{"compound": "OH-terminated anatase TiO₂(001) (4.7 terminal OH nm⁻²)", "system": "surface Ti atom (bonded to 4 O, and to O of the adsorbate; 1.6 Å below the adsorbate-free surface's top heavy atom) beside the adsorbed product of the step OH* + HCOOH → O2CH* + H2O, adsorbed at an areal density of 0.78/nm²", "method": "HSE06 ΔSCF on r²SCAN+rVV10 geometries", "remark": "the real surface's full reconstruction is left out; its calibration, in a metal, may not carry over; the product may have lower forms; less sure for a transition metal in a compound", "core-level Ti 2p3/2 binding energy (from the vacuum level of the adsorbate-free surface, calibrated to one measured line) [eV]": 463.38}
{"compound": "TiN(100) (clean surface)", "system": "surface Ti atom (bonded to 5 N, and to Ga of the adsorbate; level with the adsorbate-free surface's top heavy atom) beside the adsorbed product of the step GaMe3 → GaMe2* + Me*, adsorbed at an areal density of 0.86/nm²", "method": "PBEsol ΔSCF on r²SCAN+rVV10 geometries", "remark": "its lab check passed, but had no case like this; the program warned about the relaxation's electronic state; its calibration, in a metal, may not carry over; the product may have lower forms", "core-level Ti 2p3/2 binding energy (from the Fermi level, calibrated to one measured line) [eV]": 454.69}
{"compound": "pristine C54 TiSi₂(001)", "system": "surface Ti atom (bonded to 8 Si, and to F of the adsorbate; 0.1 Å above the adsorbate-free surface's top heavy atom; one of 3 alike) beside reacted TaF5 (split into F4Ta (on Si and Ti) and F (on Ti)), adsorbed at an areal density of 0.64/nm²", "method": "RPBE ΔSCF on r²SCAN+rVV10 geometries", "remark": "its lab check passed, but had no case like this; the thin slab distorts; the surface is metastable, as it has a lower form; its calibration, in a metal, may not carry over; other products may be lower", "core-level Ti 2p3/2 binding energy (from the Fermi level, calibrated to one measured line) [eV]": 454.14}